Computed values

## β-Si$_{3}$N$_{4}$(0001) functionalized with 6.0 NH$_{2}$ and 6.0 NH per square nanometer, reaction N-H* + SiHMe(OEt)2 → N-SiHMe(OEt)* + EtOH (first ligand exchange), 1.50 nm² supercell
RPBE//r2SCAN+rVV10 results
remark: not checked against measurements
E$_{ads}$ before reaction (negative = bound): 0.29 eV
ΔE$_{rxn}$ (separated reactants → separated products): 0.56 eV
energy of reaction ΔE$_{r}$ at the most favourable site studied (reactants and products both separated): 0.51 eV
energy of the adsorbed products relative to the separated reactants, prior to desorption: 1.21 eV
desorption energy of the gas-phase product: -0.65 eV

## clean InP(110), reaction H2O(g) → OH* + H* (dissociative adsorption; OH goes to the In atom and H to the P atom) at two bonded surface atoms (bare In and bare P), 1.47 nm² cell
rev-vdW-DF2//r2SCAN+rVV10 results
remark: not checked against measurements
E$_{ads}$ before reaction (negative = bound): -0.85 eV
product energy relative to the isolated reactants: 0.37 eV
ΔE$_{rxn}$ relative to the separated reactants, best site found: -0.36 eV

## α-cristobalite SiO2(101) with 4.9 single silanols per nm², reaction O-SiH2(SiH3)* + H2O → O-SiH2(OH)* + SiH4 (co-reactant's ligand exchange; following O-H* + Si3H8 → O-SiH2(SiH3)* + SiH4; the grafted Si is bonded to one O of the surface), 1.63 nm² cell
r2SCAN+rVV10 results
remark: not checked against measurements
E$_{ads}$ before reaction (negative = bound): -0.74 eV
ΔE$_{rxn}$ (separated reactants → separated products): -1.44 eV
energy of reaction ΔE$_{r}$ at the most favourable site studied (reactants and products both separated): -1.49 eV
energy of the adsorbed products relative to the separated reactants, prior to desorption: -1.69 eV
desorption energy of the gas-phase product: 0.26 eV

## (110) surface of CuCl, ligand transfer Cl* + Ga(CH3)3 → CH3* + GaCl(CH3)2, which hands CH3 to a top Cu atom (originally bonded to 3 Cl), 1.60 nm² surface cell
ωB97M-V//r2SCAN+rVV10 results
remark: not checked against measurements; the whole slab distorted, so it may not be the real surface
reactant adsorption energy before reaction (negative means binding): -0.61 eV
reaction energy from the separated reactants to the separated products, in the surface's lowest form found: 0.21 eV